{"formula": "ZrNbAl6", "sg": "C2/m", "xc": "DFT (r2SCAN)", "resistivity ρ at 300 K [uOhm cm]": 18.2}
{"formula": "orthorhombic perovskite KNbO3", "case": "shear strain of +3.38% between the [001] and [100] directions", "xc": "DFT (r2SCAN)", "wavenumber of the lowest-lying optical phonon at the Brillouin zone centre (negative if imaginary) [cm⁻¹]": 156.0, "average high-frequency dielectric constant": 4.838, "static refractive index n(0) averaged over directions": 2.200, "observed": "unstrained KNbO3 (Amm2): electronic permittivity = 4.5 (single crystal, at 1060 nm, square of refractive index at 1.06 um), refractive index = 2.3"}
{"formula": "InAl2AsP2", "sg": "P3m1", "xc": "PBE0", "average volume per atom [A^3/atom]": 22.9}
{"formula": "Li2Zn2AsP", "sg": "Cm", "case": "+2.4% uniaxial strain along [100]", "xc": "DFT (PBEsol)", "wavenumber of the lowest-lying optical phonon at the Brillouin zone centre (negative if imaginary) [cm⁻¹]": 84.14}